First-principles data

[SevenNet-l3i5 (machine-learned potential)] VGeAl (space group Fdd2): lowest Γ-point phonon frequency excluding acoustic modes (imaginary reported as negative) = 104.8 cm⁻¹
[MACE-MPA-0 (machine-learned potential)] SnZrPb2O6 (space group R3m): lowest Γ-point phonon frequency excluding acoustic modes (imaginary reported as negative) = -84.38 cm⁻¹
[PET-OMAD-S (machine-learned potential)] InAl2BP4 (space group P3m1), +0.75% uniaxial strain along [0001]: lowest Γ-point phonon frequency excluding acoustic modes (imaginary reported as negative) = 51.25 cm⁻¹
[GFN1-xTB (tight binding)] GaInN2 (space group P3m1), uniaxial strain ε = +2.4% along [0001]: lowest Γ-point phonon frequency excluding acoustic modes (imaginary reported as negative) = 80.50 cm⁻¹
[PET-OMat-S (machine-learned potential)] NbBiTe5 (space group Pm): lowest Γ-point phonon frequency excluding acoustic modes (imaginary reported as negative) = -84.35 cm⁻¹
[MACE-MPA-0 (machine-learned potential)] AlInPAs (space group R3m), under +2.25% shear between [1-100] and [0001]: lowest Γ-point phonon frequency excluding acoustic modes (imaginary reported as negative) = 78.10 cm⁻¹
[GGA-PBEsol] NbTa2N3 (space group R32): lowest Γ-point phonon frequency excluding acoustic modes (imaginary reported as negative) = 220.8 cm⁻¹
[GGA-PBEsol] wurtzite CdSe (space group P63mc), -3% uniaxial strain along [0001]: lowest Γ-point phonon frequency excluding acoustic modes (imaginary reported as negative) = 30.96 cm⁻¹